Calculated properties

HSE06 hybrid DFT gives a neutral Ga self-interstitial (Ga$_{\mathrm{i}}$) in tetragonal Ca$_{2}$Zn$_{7}$Ga [P$\bar{4}$m2] (30-atom cell) a density of states within about 0.4 eV of the Fermi energy of 0.331 states/eV per atom.
HISS predicts that a (100)-oriented monoclinic Ru$_{3}$Co$_{3}$Ni$_{2}$Al$_{4}$ surface [P2/m] (12.1 Å film) (remark: doubtful) has an electron work function of 4.53 eV.